DFT results

When gamma-lead orthovanadate is calculated with HSE06, the theoretical direct band gap is 4.36 eV. We ran r²SCAN+D4 on PtBrCl (Cm) and found that its V/N is 25.9 Å3/atom.